Simulation summary

According to DFT (r2SCAN), spinel magnesium scandium sulfide(110) (terminated by half a layer of S over half a layer of Sc, half a layer of S and MgScS$_{2}$) has a surface energy of 0.96 J/m².
At the r2SCAN+rVV10 level, O2 Sn1 Sr1(001) in Pmmn (terminated by Sn over 2 O) shows a surface energy of 0.22 J/m².
At the DFT (r2SCAN) level, the (11$\bar{2}$0) facet of LiHF$_{2}$ (lithium bifluoride) in R$\bar{3}$m (terminated by LiHF$_{2}$ over LiHF$_{2}$) shows a surface energy of 0.37 J/m².
At the DFT (r2SCAN) level, Au1 Pd1 Y2(10$\bar{1}$) in P2$_{1}$/m (terminated by Pd over Y) shows a surface energy of 1.29 J/m².
According to DFT (r2SCAN), the (011) surface of LaP5 in P21/m (ending in P over P, P and P) has a surface energy of 0.65 J/m².
According to r2SCAN+rVV10, Sb1 Se6 Te2(10$\bar{1}$) in C2/m (terminated by Se over Se, Te, Se and Sb) has a surface energy of 0.32 J/m².
According to r2SCAN+rVV10, the (131) surface of Sr6Te3SeS2 in C2/m (ending in Sr6Te3SeS2 over Sr6Te3SeS2) has a surface energy of 0.46 J/m².
At the DFT (r2SCAN) level, La1 Pt1(001) in Cmcm (terminated by La1 Pt1 over La1 Pt1) shows a surface energy of 1.11 J/m².
According to DFT (r2SCAN), Pd1 Yb1(100) in Pm$\bar{3}$m (terminated by half a layer of Pd over Yb) has a surface energy of 1.43 J/m².
According to DFT (r2SCAN), Au1 Ca3(001) in Pnma (terminated by Au over Ca) has a surface energy of 0.67 J/m².
According to DFT (r2SCAN), Ba8 Cu1 In2(201) in C2/m (terminated by Ba over Ba and Ba) has a surface energy of 0.36 J/m².
According to DFT (r2SCAN), Ba3 Mn2 O9 W1(10$\bar{1}$1) in P$\bar{3}$m1 (terminated by half a layer of BaO over MnO$_{2}$) has a surface energy of 1.04 J/m².
At the r2SCAN+rVV10 level, Au1 La1 Sb2(100) in P4/nmm (terminated by Au1 La1 Sb2 over Au1 La1 Sb2) shows a surface energy of 0.99 J/m².
At the DFT (r2SCAN) level, C5 Ti6(10$\bar{1}$) in C2/m (terminated by Ti over Ti$_{4}$C$_{5}$) shows a surface energy of 2.02 J/m².
According to DFT (r2SCAN), Fe1 Sb2 Ti5(101) in I4/mcm (terminated by Ti over Sb) has a surface energy of 1.62 J/m².
According to DFT (r2SCAN), the (100) surface of Heusler Rh2CuSn in Fm-3m (ending in half a plane of CuSn over 2 Rh) has a surface energy of 2.21 J/m².